Within DFT (r2SCAN), hydrogen impurity diffusion along the Σ7 [-111](321) STGB of FCC rhodium (remark: this method missed its lab check) is found to have a segregation energy from the energetically most favorable site in bulk rhodium (negative if exothermic) of -0.27 eV.